Simulation summary

- Tl$_3$WO$_3$F$_3$ (R3), under 4 GPa pressure: DD-r²SCANH calculated electronic band gap 4.72 eV
- C$_6$H$_4$N$_2$O$_4$ (P2$_1$/c), under 3 GPa pressure: HISS calculated electronic band gap 3.47 eV
- Na$_2$AuCoO$_4$ (Pm), under 2 GPa pressure: HSE06 calculated electronic band gap 3.52 eV
- Ta2Au (C2/m): HISS calculated electronic band gap 0.00 eV
- Cd$_3$Mg$_2$Se$_4$Te (R3m): HSE06 calculated electronic band gap 1.15 eV
- SnTaO$_3$ (C2), under biaxial strain of -0.8% in the (100) plane: HSE06 calculated electronic band gap 0.18 eV
- Pb$_4$BiSbBr$_2$ (P2/m): HSE06 calculated electronic band gap 0.00 eV
- Fe$_2$InSi (P4/mmm), spin-restricted: PBEsol+SOC calculated electronic band gap 0.00 eV
- Ga$_2$STe$_2$ (Imm2), under biaxial strain of -0.75% in the (100) plane: optB88-vdW calculated electronic band gap 1.49 eV
- PuCo$_2$Si$_2$ (Fmmm), under uniaxial strain of +0.75% in the [100] direction: PBEsol calculated electronic band gap 0.00 eV
- TaTiW$_4$ (C2/m), under uniaxial strain of -0.8% in the [010] direction: r2SCAN calculated electronic band gap 0.00 eV
- SiHBr$_3$ (P6$_3$), under 2 GPa pressure: HSE06+D3 calculated electronic band gap 5.77 eV
- CuRuBr$_6$ (C2/m): r²SCAN+rVV10 calculated electronic band gap 0.00 eV
- W3Co2Al3 (P-62m): SOGGA calculated electronic band gap 0.00 eV
- C5H7N11O6 (P-1), at 4 GPa: r²SCAN+D3(BJ) calculated electronic band gap 1.86 eV
- YbOCl (R-3m), under uniaxial strain of -3% in the [11-20] direction: MS1 (remark: 4f levels left out) calculated electronic band gap 5.07 eV